| crystal | space group | case | theory | result |
|---|---|---|---|---|
| ScPO4 | I41/a | - | hybrid DFT (HSE06) | calculated least direct gap 6.27 eV |
| ThSiS4 | I41/amd | (100) surface | DFT (r2SCAN) | surface energy 0.31 J/m2 |